crystal  system  theory  remark  result
amorphous SiO2 surface with an OH density of 4.1 nm⁻²  reaction [C8H17O3P]H* + MoCl5 → [C8H17O3P]MoCl4* + HCl at a full inhibitor layer of octylphosphonic acid (bound by OctPO3H2 + OH* → PC8H18O3* + H2O; 4.1 per nm²), less one molecule per cell,, 1.45 nm² supercell, gas pressure 10 Pa  transition-state theory on r2SCAN+rVV10  not checked against measurements; from a constrained structure, not a true saddle; one patch of a glass that a learned potential made; the products lie above the transition state; the reference layer relaxed to a lower form; the slab has a lower form; with estimated vibrations  log10(A / s⁻¹) for the reaction from the adsorbed state at 400 °C 11.8; lg(k/s⁻¹) for the reaction starting from the adsorbed state, 400 °C 3.4
a-Si3N4 surface bearing 4.3 NH2 groups and 4.3 NH groups per nm²  reaction N-[C6H12BO2]* + Hf(NMe2)4 → N-Hf(NMe2)3* + [C6H12BO2]NMe2 (Hf(NMe2)4 = tetrakis(dimethylamido)hafnium) at a full inhibitor layer of pinacolborane (bound by HBpin + H* → BC6H12O2* + H2; 1.7 per nm²), 1.16 nm² supercell, gas pressure 10 Pa  transition-state theory on r2SCAN+rVV10  not checked against measurements; its edge-sharing tetrahedra may be unusually reactive; one patch of a glass that a learned potential made; the slab has a lower form; with estimated vibrations  log10(A / s⁻¹) for the reaction from the adsorbed state at 250 °C 7.0; lg(k/s⁻¹) for the reaction starting from the adsorbed state, 250 °C -12.9